{"formula": "La2NiIr2", "sg": "Immm", "xc": "r2SCAN", "incompressibility [GPa]": 117}
{"formula": "C12H14N2O2S4", "sg": "P21/c", "xc": "r2SCAN+SOC", "SOC-induced valence-band spin splitting [meV]": 0.00, "k-linear spin-splitting coefficient of the valence band [eV Å]": 0.00, "conduction band spin-splitting energy [meV]": 0.00, "conduction band spin splitting parameter α_c [eV Å]": 0.00}